When substitutional W (W_Ge) in germanium (at the measured lattice, charge -1, spin 1/2, about D2d symmetry, nucleus: Ge with 4 Ge at 2.45 Å, 6.18 Å from the atom with the most spin, mean of 8 alike) is calculated with DD-PBE0 on HSE06 geometries, the Voronoi spin population of the atom is -0.001 electrons.

We ran DFT (PBEsol) on the band of the Si-O stretch of OH bonded to Si (3 modes per cell) at the reacting site after the step Si-O-H* + HfCl4 → Si-O-HfCl3* + HCl (earlier: SiCl4 binds at O-H and loses Cl as HCl, then H2O replaces the grafted group's Cl with OH, releasing HCl (three times)) on α-cristobalite SiO₂(101) with a single-silanol density of 4.9 nm⁻² (1.6 nm² cell) (remark: the product may have lower forms) and found that its avg. bond length (stretching bonds) is 1.636 angstrom.

We ran optB86b-vdW on r2SCAN geometries on a Sc atom occupying an Al lattice site (Sc_Al) in titanium trialuminide [I4/mmm] (the lowest of the inequivalent sites, rich limits set by the pure elements or spontaneous vacancies, ignoring other compounds) (remark: not checked against measurements) and found that its heat of solution of bulk scandium at the Ti-rich limit is -0.09 eV and its heat of solution of bulk scandium at the Al-rich limit is 0.45 eV.

We ran r2SCAN with HSE06 band edges on P at an interstitial site (Pᵢ) in sapphire (aluminium oxide) (remark: a lower state may be missing; an unsure finite-size correction) and found that its reorganisation energy λ for electron capture by a centre of charge +4 is 2.06 eV, its avg. phonon energy (e⁻ capture at q = +4) is 93 meV, its lower limit on the Huang–Rhys factor for electron capture by a center of charge +4 is 22.2 and its classical nonradiative multiphonon (NMP) barrier for electron capture in charge state +4 is 1.70 eV.

When a surface O atom (bonded to 3 Hf, and to Ge of the adsorbate; 1.0 Å below the adsorbate-free surface's top heavy atom) beside intact adsorbed GeCl4 on hydroxylated (1̄11) face of monoclinic-phase HfO₂ bearing 2.3 terminal and 2.3 bridging OH groups per square nanometer (coverage 0.76 per nm²) is calculated with r2SCAN on r2SCAN+rVV10 geometries (remark: at best metastable, as a reacted form is lower), the ground-state QTAIM charge of O is -1.34 e and the Bader charge on O in the core-hole state, including the charge of the hole is -0.83 e.

When attack by two HF(aq) on the SiN_x model cluster Si(OH)₂F-NHSiH₃ with rupture of the Si–N bond (3 further explicit waters, etchant at 1 mol/L, its parts already together, associative path) is calculated with LC-ωPBE-D3(BJ)/SMD//B3LYP-D4 (remark: this method missed its lab check), the G(reactant complex) − G(separated reactants) at 25 °C is 20.6 kJ mol⁻¹, the Gibbs energy of activation Δ‡G for TS1 measured from the isolated reactants (formation of the Si-F bond, 25 °C) is 45.1 kJ mol⁻¹, the free energy of the adduct intermediate relative to the isolated reactants at 25 °C is -10.5 kJ mol⁻¹, the ΔG‡(TS2) with respect to the separated reactants for Si–N bond scission at 25 °C is 2.8 kJ mol⁻¹ and the Gibbs free energy of the product complex relative to the separated reactants at 25 °C is -55.2 kJ mol⁻¹.

When an O atom (bonded to 2 Ga and 1 Zn; 3.07 Å from the defect) at an O vacancy (charge +2; the missing O was bonded to 2 Ga and 1 Zn; nearest metals Ga at 1.8 Å, Zn at 2.3 Å, Ga at 2.4 Å, Ga at 3.1 Å and Ga at 3.1 Å) in amorphous Ga-Zn oxide (Ga:Zn = 2:1) is calculated with LAK on r2SCAN geometries (remark: such values missed their lab check; a learned potential made the glass), the ¹⁷O QCC (C_Q) is 4.53 MHz.

We ran LAK on r2SCAN geometries on an O atom (neighbours Ga at 1.87 Å (which has 4 O), Ga at 1.95 Å (5 O), Ga at 2.00 Å (4 O); 1.79 Å from the defect) at an O vacancy with one H 2.9 Å away (charge 0; as H on metal; the missing O was bonded to 3 Ga; the metals nearest to the vacant site are Ga at 1.7 Å, Ga at 1.8 Å, Ga at 2.2 Å, Ga at 3.4 Å and Ga at 3.4 Å) in amorphous Ga-Zn-O with Ga:Zn = 5:1 (remark: a learned potential made the glass; this form is never the stable one in HSE06) and found that its local s spin magnetization inside the PAW sphere is 0.008 electrons and its α minus β p-electron population in the atom's PAW sphere is 0.068 electrons.

When interstitial Se (Seᵢ) in zinc monoselenide (net spin 1 μB at charge +1 and 0 μB at charge 0) is calculated with r2SCAN meta-GGA (remark: such barriers missed their lab check, and real ones can be far lower), the ΔE_b for electron capture, q = +1 (classical, from potential energy curves along the configuration coordinate) is 1.80 eV.

When an ordered monolayer of the phosphonic acid C6H7O3P (R-PO(OH)2 → RPO3H* + ½ H2, R = phenyl) on pristine Re(0001) (5.08 molecules per nm², 2 per cell) is calculated with rev-vdW-DF2 (remark: this kind of calculation missed its lab check; such changes were mostly too negative), the WF shift vs. uncoated substrate is -2.76 eV.

When one impact of a neutral 25 eV Cl atom on reconstructed, unterminated β-Si₃N₄(0001) slab (incident along the normal, aimed at a point 0.1 Å from the highest Si atom, on a line that passes 0.10 Å from Si 0.6 Å below the top and 1.66 Å from N at the top, slab at 0 K, depths below the host's highest atom, negative above it) is calculated with r2SCAN molecular dynamics (remark: one trajectory, not a mean), the E_kin,slab(t = 0.8 fs) is 0.00 eV, the E_kin,slab(t = 6.1 fs) is 0.01 eV, the E_kin,slab(t = 11.5 fs) is 0.06 eV, the E_kin,slab(t = 16.8 fs) is 0.23 eV, the E_kin,slab(t = 22.3 fs) is 4.73 eV and the E_kin,slab(t = 29.6 fs) is 15.76 eV.

We ran r2SCAN meta-GGA on the B-doped Σ19(331)[11̄0] symmetric tilt GB of fcc Cu (one solute atom per 1.11 nm²) (remark: only its sign was checked against measurements) and found that its change in Griffith work of interfacial separation per solute atom (Rice-Wang, negative if embrittling), solute at the energetically preferred site on either fracture surface is 0.92 eV and its Δ(2γ_int), solute at its most stable site on either fracture surface is 0.13 J/m².

When yttrium impurity at the CSL Σ7 (213̄0)[0001] symmetric tilt boundary in close-packed hexagonal ruthenium (substituting on the most open Ru site, one solute atom per 0.61 nm²) is calculated with r2SCAN meta-GGA (remark: this method missed its lab check), the segregation energy relative to a substitutional site in bulk Ru (negative = favorable segregation) is -3.28 eV.

We ran BEEF-vdW on rev-vdW-DF2 geometries on an ordered monolayer of the amine C6H7N (R-NH2 → RNH2*, R = phenyl) on pristine Au(111) (remark: not checked against measurements; without the herringbone reconstruction; a small difference, which magnifies errors; at one density or more, not every molecule is bonded to the surface) and found that its differential reaction energy per molecule from 3.43 to 3.92 molecules/nm² (negative = favorable) is -1.7 eV.

We ran DFT (PBEsol) on Cr at the Σ11 (113)[11̄0] symmetric tilt grain boundary of fcc Rh (one solute atom per 0.84 nm²) (remark: only its sign in r2SCAN was checked against measurements) and found that its change in Griffith work of interfacial separation per solute atom (Rice-Wang, negative if embrittling), solute at the energetically preferred site on either fracture surface is -0.08 eV.

We ran RPBE//r2SCAN+rVV10 on initially bare rutile GeO2(110), after adsorbing 1.9 HBr per nm² (1.07 nm² cell) (remark: sensitive to the slab's thickness) and found that its modification-induced vacuum level shift, measured against the potential deep inside the slab is -0.19 eV.